Calculated properties

We ran GGA-PBEsol on TiTaC2 in P4/mmm, tetragonal (uniaxial [100] strain of -1%) (remark: without LO-TO splitting) and found that its highest zone-center phonon frequency is 639 cm-1.